First-principles data

Within r²SCAN+U, K2Cu(CO3)2 (Fdd2) is found to have an electrons per atom (filled shells, K 3p) of 6.0, a band centre from the valence band top (filled shells, K 3p) of -11.56 eV, an electrons per atom (filled shells, Cu 3d) of 9.2, a band centre from the valence band top (filled shells, Cu 3d) of -3.46 eV, an electrons per atom (filled shells, C 2p) of 1.4 and a band centre from the valence band top (filled shells, C 2p) of -6.03 eV. Cs2KErF6 (I4/m) was studied in r²SCAN, where its nearest neighbours (Er–F) equals 2.14 Å, its nearest neighbours (K–F) equals 2.57 Å and its nearest neighbours (Cs–F) equals 3.14 Å. Within r²SCAN, CaZnOS (P63mc) is found to have a field gradient Vzz (Ca) of 4.94 ×10²¹ V/m², a field gradient's asymmetry (Ca) of 0.00, a quadrupole coupling size (Ca) of 4.87 MHz, a highest NQR line (Ca) of 1.04 MHz, a field gradient Vzz (Zn) of -6.11 ×10²¹ V/m² and a field gradient's asymmetry (Zn) of 0.00. K3MnCr2Se6 (C2/m) was studied in HSE, where its computed least direct gap equals 0.35 eV. BaPbCl4 (P4/mmm) was studied in r²SCAN+rVV10 shifted to the HSE06 gap, where its refractive index at 589 nm (across c) equals 1.94 and its refractive index at 589 nm (along c) equals 1.93. NiIr5 (Amm2) was studied in r²SCAN, where its log moment slope with log volume equals 3.78 and its hydrostatic bulk modulus equals 341 GPa. LaIr2SnGe (P4/nmm) was studied in r²SCAN (remark: metallic, and in good metals electrons carry most of the heat), where its bulk over shear modulus equals 3.64, its longitudinal sound speed equals 4.14 km/s, its transverse sound speed equals 1.85 km/s, its mean sound speed equals 2.09 km/s, its Debye temperature equals 228 K and its minimum lattice thermal conductivity equals 0.58 W/(m K). Within r²SCAN, ordered MgW0.5Mo0.5N2 (P-6m2) is found to have a mean Bader charge (Mg) of 1.73 e, a mean Bader charge (W) of 1.86 e, a mean Bader charge (Mo) of 1.71 e and a mean Bader charge (N) of -1.75 e.